1. Rh2As in Fm-3m: r²SCAN mean coefficient of linear thermal expansion at 1000 K 9.1 10⁻⁶/K, mean coefficient of linear thermal expansion at 1300 K 9.2 10⁻⁶/K
2. Ca2Mn3O8 in C2/m: r²SCAN+U mean coefficient of linear thermal expansion at 100 K 1.7 10⁻⁶/K, mean coefficient of linear thermal expansion at 200 K 4.8 10⁻⁶/K, mean coefficient of linear thermal expansion at room temperature 6.6 10⁻⁶/K, mean coefficient of linear thermal expansion at 400 K 7.6 10⁻⁶/K, mean coefficient of linear thermal expansion at 500 K 8.1 10⁻⁶/K, mean coefficient of linear thermal expansion at 700 K 8.6 10⁻⁶/K
3. ordered W0.75Mo0.25Se2 in P-6m2: r²SCAN+rVV10 mean coefficient of linear thermal expansion at 1000 K 8.1 10⁻⁶/K, mean coefficient of linear thermal expansion at 1300 K 8.1 10⁻⁶/K
4. zinc-blende CdTe in F-43m: r²SCAN+rVV10 mean coefficient of linear thermal expansion at 1000 K 4.7 10⁻⁶/K, mean coefficient of linear thermal expansion at 1300 K 4.7 10⁻⁶/K
5. Bi2Si3O9 in P63/m: r²SCAN mean coefficient of linear thermal expansion at 200 K 5.2 10⁻⁶/K, mean coefficient of linear thermal expansion at room temperature 5.9 10⁻⁶/K, mean coefficient of linear thermal expansion at 400 K 6.4 10⁻⁶/K, mean coefficient of linear thermal expansion at 500 K 6.7 10⁻⁶/K, mean coefficient of linear thermal expansion at 700 K 7.1 10⁻⁶/K, mean coefficient of linear thermal expansion at 1000 K 7.4 10⁻⁶/K
6. ordered Sc0.5Al0.5N in Pmc21: r²SCAN mean coefficient of linear thermal expansion at 200 K 2.2 10⁻⁶/K, mean coefficient of linear thermal expansion at room temperature 3.7 10⁻⁶/K, mean coefficient of linear thermal expansion at 400 K 4.6 10⁻⁶/K, mean coefficient of linear thermal expansion at 500 K 5.1 10⁻⁶/K, mean coefficient of linear thermal expansion at 700 K 5.7 10⁻⁶/K, mean coefficient of linear thermal expansion at 1000 K 6.0 10⁻⁶/K
7. CuZrSi in Pnma: r²SCAN mean coefficient of linear thermal expansion at 1000 K 10.5 10⁻⁶/K, mean coefficient of linear thermal expansion at 1300 K 10.6 10⁻⁶/K
8. WYB4 in Pbam: r²SCAN mean coefficient of linear thermal expansion at 100 K 1.8 10⁻⁶/K, mean coefficient of linear thermal expansion at 200 K 3.7 10⁻⁶/K, mean coefficient of linear thermal expansion at room temperature 5.1 10⁻⁶/K, mean coefficient of linear thermal expansion at 400 K 5.9 10⁻⁶/K, mean coefficient of linear thermal expansion at 500 K 6.5 10⁻⁶/K, mean coefficient of linear thermal expansion at 700 K 7.0 10⁻⁶/K
9. SnMoO2 in P2/c: r²SCAN+U+rVV10 mean coefficient of linear thermal expansion at 200 K 4.7 10⁻⁶/K, mean coefficient of linear thermal expansion at room temperature 6.0 10⁻⁶/K, mean coefficient of linear thermal expansion at 400 K 6.6 10⁻⁶/K, mean coefficient of linear thermal expansion at 500 K 6.9 10⁻⁶/K, mean coefficient of linear thermal expansion at 700 K 7.2 10⁻⁶/K, mean coefficient of linear thermal expansion at 1000 K 7.3 10⁻⁶/K
10. ordered Sn0.25Ge0.75 in P-4m2: r²SCAN mean coefficient of linear thermal expansion at 100 K 3.4 10⁻⁶/K, mean coefficient of linear thermal expansion at 200 K 6.0 10⁻⁶/K, mean coefficient of linear thermal expansion at room temperature 6.8 10⁻⁶/K, mean coefficient of linear thermal expansion at 400 K 7.1 10⁻⁶/K, mean coefficient of linear thermal expansion at 500 K 7.3 10⁻⁶/K, mean coefficient of linear thermal expansion at 700 K 7.4 10⁻⁶/K
11. Pd4Sc5Si6 in Immm: r²SCAN mean coefficient of linear thermal expansion at 1000 K 11.4 10⁻⁶/K, mean coefficient of linear thermal expansion at 1300 K 11.5 10⁻⁶/K
12. YB4 in P4/mbm: r²SCAN mean coefficient of linear thermal expansion at 1000 K 8.5 10⁻⁶/K, mean coefficient of linear thermal expansion at 1300 K 8.7 10⁻⁶/K
13. RhSi in Pnma: r²SCAN mean coefficient of linear thermal expansion at 100 K 4.5 10⁻⁶/K, mean coefficient of linear thermal expansion at 200 K 7.6 10⁻⁶/K, mean coefficient of linear thermal expansion at room temperature 8.8 10⁻⁶/K, mean coefficient of linear thermal expansion at 400 K 9.3 10⁻⁶/K, mean coefficient of linear thermal expansion at 500 K 9.6 10⁻⁶/K, mean coefficient of linear thermal expansion at 700 K 9.9 10⁻⁶/K
14. SnS2 in R-3m: r²SCAN+rVV10 mean coefficient of linear thermal expansion at 1000 K 12.0 10⁻⁶/K
15. AlZnON in Pmc21: r²SCAN mean coefficient of linear thermal expansion at 1000 K 7.3 10⁻⁶/K, mean coefficient of linear thermal expansion at 1300 K 7.4 10⁻⁶/K
16. pyrochlore Ru2Ca2O7: r²SCAN mean coefficient of linear thermal expansion at 1000 K 9.1 10⁻⁶/K, mean coefficient of linear thermal expansion at 1300 K 9.2 10⁻⁶/K
17. SnCr3N in P-4m2: r²SCAN mean coefficient of linear thermal expansion at 100 K 6.3 10⁻⁶/K, mean coefficient of linear thermal expansion at 200 K 9.8 10⁻⁶/K, mean coefficient of linear thermal expansion at room temperature 11.2 10⁻⁶/K, mean coefficient of linear thermal expansion at 400 K 11.9 10⁻⁶/K, mean coefficient of linear thermal expansion at 500 K 12.2 10⁻⁶/K, mean coefficient of linear thermal expansion at 700 K 12.5 10⁻⁶/K
18. InVO4 in Cmcm: r²SCAN mean coefficient of linear thermal expansion at 100 K 1.3 10⁻⁶/K, mean coefficient of linear thermal expansion at 200 K 3.5 10⁻⁶/K, mean coefficient of linear thermal expansion at room temperature 4.8 10⁻⁶/K, mean coefficient of linear thermal expansion at 400 K 5.5 10⁻⁶/K, mean coefficient of linear thermal expansion at 500 K 5.9 10⁻⁶/K, mean coefficient of linear thermal expansion at 700 K 6.3 10⁻⁶/K
19. Sr2Ti2As2OF2 in I4/mmm: r²SCAN mean coefficient of linear thermal expansion at 100 K 6.3 10⁻⁶/K, mean coefficient of linear thermal expansion at 200 K 9.7 10⁻⁶/K, mean coefficient of linear thermal expansion at room temperature 10.8 10⁻⁶/K, mean coefficient of linear thermal expansion at 400 K 11.3 10⁻⁶/K, mean coefficient of linear thermal expansion at 500 K 11.5 10⁻⁶/K, mean coefficient of linear thermal expansion at 700 K 11.7 10⁻⁶/K
20. tetragonal BaO2 in I4/mmm: r²SCAN mean coefficient of linear thermal expansion at 100 K 16.1 10⁻⁶/K, mean coefficient of linear thermal expansion at 200 K 22.0 10⁻⁶/K, mean coefficient of linear thermal expansion at room temperature 24.0 10⁻⁶/K, mean coefficient of linear thermal expansion at 400 K 24.0 10⁻⁶/K, mean coefficient of linear thermal expansion at 500 K 25.0 10⁻⁶/K
21. AlFe2B2 MAB phase: r²SCAN mean coefficient of linear thermal expansion at 1000 K 9.3 10⁻⁶/K, mean coefficient of linear thermal expansion at 1300 K 9.3 10⁻⁶/K
22. Ru2Sc in P63/mmc: r²SCAN mean coefficient of linear thermal expansion at 100 K 5.2 10⁻⁶/K, mean coefficient of linear thermal expansion at 200 K 7.3 10⁻⁶/K, mean coefficient of linear thermal expansion at room temperature 7.9 10⁻⁶/K, mean coefficient of linear thermal expansion at 400 K 8.1 10⁻⁶/K, mean coefficient of linear thermal expansion at 500 K 8.3 10⁻⁶/K, mean coefficient of linear thermal expansion at 700 K 8.4 10⁻⁶/K
23. Al18Ta2Mg3 in Fd-3m: r²SCAN mean coefficient of linear thermal expansion at 1000 K 14.7 10⁻⁶/K
24. PtMn3 in P-4m2: r²SCAN mean coefficient of linear thermal expansion at 1000 K 13.3 10⁻⁶/K
25. Mg2MnP2O8 in P21/c: r²SCAN+U mean coefficient of linear thermal expansion at 200 K 5.3 10⁻⁶/K, mean coefficient of linear thermal expansion at room temperature 6.9 10⁻⁶/K, mean coefficient of linear thermal expansion at 400 K 7.7 10⁻⁶/K, mean coefficient of linear thermal expansion at 500 K 8.2 10⁻⁶/K, mean coefficient of linear thermal expansion at 700 K 8.8 10⁻⁶/K, mean coefficient of linear thermal expansion at 1000 K 9.1 10⁻⁶/K
26. Sr6ZrO8 in Fm-3m: r²SCAN mean coefficient of linear thermal expansion at 1000 K 12.2 10⁻⁶/K, mean coefficient of linear thermal expansion at 1300 K 12.2 10⁻⁶/K
27. trigonal Te in P3121: r²SCAN+rVV10 mean coefficient of linear thermal expansion at 100 K 19.4 10⁻⁶/K, mean coefficient of linear thermal expansion at 200 K 20.0 10⁻⁶/K, mean coefficient of linear thermal expansion at room temperature 20.0 10⁻⁶/K, mean coefficient of linear thermal expansion at 400 K 20.0 10⁻⁶/K, mean coefficient of linear thermal expansion at 500 K 20.0 10⁻⁶/K [expt.: linear thermal expansion coefficient 16.8 10⁻⁶/K (hexagonal, 293 K)]
28. tetragonal Mo5Si3 in I4/mcm: r²SCAN mean coefficient of linear thermal expansion at 1000 K 7.6 10⁻⁶/K, mean coefficient of linear thermal expansion at 1300 K 7.7 10⁻⁶/K
29. SrAl4O7 in C2/c: r²SCAN mean coefficient of linear thermal expansion at 1300 K 5.8 10⁻⁶/K
30. γ-MoC in P-6m2: r²SCAN mean coefficient of linear thermal expansion at 100 K 1.0 10⁻⁶/K, mean coefficient of linear thermal expansion at 200 K 2.8 10⁻⁶/K, mean coefficient of linear thermal expansion at room temperature 4.0 10⁻⁶/K, mean coefficient of linear thermal expansion at 400 K 4.7 10⁻⁶/K, mean coefficient of linear thermal expansion at 500 K 5.1 10⁻⁶/K, mean coefficient of linear thermal expansion at 700 K 5.5 10⁻⁶/K [expt.: MoC (hexagonal): linear thermal expansion coefficient 5.76 10⁻⁶/K]
31. delafossite InAgO2 in R-3m: r²SCAN mean coefficient of linear thermal expansion at 1300 K 8.1 10⁻⁶/K
32. MgSc3N in Pm-3m: r²SCAN mean coefficient of linear thermal expansion at 100 K 3.4 10⁻⁶/K, mean coefficient of linear thermal expansion at 200 K 7.1 10⁻⁶/K, mean coefficient of linear thermal expansion at room temperature 8.5 10⁻⁶/K, mean coefficient of linear thermal expansion at 400 K 9.0 10⁻⁶/K, mean coefficient of linear thermal expansion at 500 K 9.3 10⁻⁶/K, mean coefficient of linear thermal expansion at 700 K 9.5 10⁻⁶/K